Ta2NbSe12I (P-421c) by PET-OMat-S (machine-learned potential) (remark: doubtful: the cells may differ in a second way, such as a distortion that only some of them made, so their differences needn't come from the stated change) → energy of mixing from Nb3Se12I and Ta3Se12I in the P4/mnc structure -2.889 meV/atom